{"compound": "(010)-oriented Rb4IrO4 surface", "space_group": "C2/m, #12", "system": "9.7 Å film", "method": "r²SCAN", "remark": "doubtful: two programs disagree under PBEsol", "net magnetic moment [μB/atom]": 0.33}
{"compound": "FrRbMnF6", "space_group": "F-43m, #216", "method": "r2SCAN+rVV10", "net magnetic moment [μB/atom]": 0.33}
{"compound": "(010)-oriented FeAuSb4 surface", "space_group": "P2_1/c, #14", "system": "12.8 Å film", "method": "PBEsol", "net magnetic moment [μB/atom]": 0.09}
{"compound": "(100)-oriented MnFeSi2 surface", "space_group": "P2_1, #4", "system": "13.3 Å film", "method": "vdW-DF2", "net magnetic moment [μB/atom]": 0.43}
{"compound": "(100)-oriented Co3Pt3Ni2 surface", "space_group": "Immm, #71", "system": "9.1 Å film", "method": "PBEsol", "net magnetic moment [μB/atom]": 1.04}
{"compound": "MnSnSe4", "space_group": "P2/m, #10", "system": "ultrathin sheet, 3 layers", "method": "LDA", "net magnetic moment [μB/atom]": 0.47}
{"compound": "Ti2WCr3", "space_group": "P4/mmm, #123", "method": "r²SCAN", "net magnetic moment [μB/atom]": 0.59}
{"compound": "(110)-oriented IrCoGa2 surface", "space_group": "P4/mmm, #123", "system": "6.3 Å film", "method": "HISS", "net magnetic moment [μB/atom]": 0.36}
{"compound": "Fe2MnGeN", "space_group": "I4/mcm", "system": "(100) surface, 7.7 Å film", "method": "PBEsol", "remark": "not the ground state; doubtful", "net magnetic moment [μB/atom]": 0.47}
{"compound": "Hf6MnAs2", "space_group": "P-62m, #189", "method": "PBEsol", "net magnetic moment [μB/atom]": 0.13}
{"compound": "CoPt2Ni", "space_group": "P4/mmm", "system": "(110) surface, 7.5 Å film", "method": "MVS", "net magnetic moment [μB/atom]": 0.99}
{"compound": "(110)-oriented TaMn4Al3 surface", "space_group": "P4/mmm, #123", "system": "4.2 Å film", "method": "PBEsol", "net magnetic moment [μB/atom]": 1.12}
{"compound": "Hf4CoAg", "space_group": "P4/mmm, #123", "method": "r²SCAN", "net magnetic moment [μB/atom]": 0.15}
{"compound": "CaMnIrGe2", "space_group": "I-4m2, #119", "method": "HSE06", "net magnetic moment [μB/atom]": 0.68}
{"compound": "(110)-oriented NaFeGe2O6 surface", "space_group": "C2/c, #15", "system": "13.1 Å film", "method": "HSE06", "remark": "not the ground state", "net magnetic moment [μB/atom]": 0.50}
{"compound": "(110)-oriented ErTl surface", "space_group": "Pm-3m, #221", "system": "5.3 Å film", "method": "r²SCAN", "net magnetic moment [μB/atom]": 1.59}